Computed values

Ta(110)/Cr2O3(01-12) interface by r²SCAN+rVV10 -> shortest distance across 2.06 Å, interface dipole 0.934 eV
ScAl3N4(010) [wurtzite (11-20)]/Ge(110) heterojunction by r²SCAN+rVV10 with HSE06 band edges -> valence offset (film less substrate) -2.95 eV, conduction offset (film less substrate) 1.42 eV
Rh(110)/MgSe2(110) interface by r²SCAN+rVV10 -> shortest distance across 2.37 Å, interface dipole -0.321 eV
Cu(111)/AuBr(001) interface by r²SCAN+rVV10 (remark: this method failed a lab check: work of separation) -> work of separation 0.422 J/m²
V3B4(110)/Sn(100) interface by r²SCAN+rVV10 -> work of separation 2.39 J/m², shortest distance across 2.36 Å, contact potential 0.739 eV
AlGaN2(100) [wurtzite (11-20)]/Lu2WO6(101) interface, coincidence cell 2 by r²SCAN+rVV10 -> work of separation 3.09 J/m², shortest distance across 1.71 Å, interface dipole -1.45 eV
K2O(110)/ZnTe(110) interface by r²SCAN+rVV10 -> work of separation 1.13 J/m², shortest distance across 1.90 Å, interface dipole -3.44 eV
Zr(10-10)/MnTe(10-12) interface by r²SCAN+rVV10 (remark: this method failed a lab check: work of separation) -> work of separation 2.28 J/m²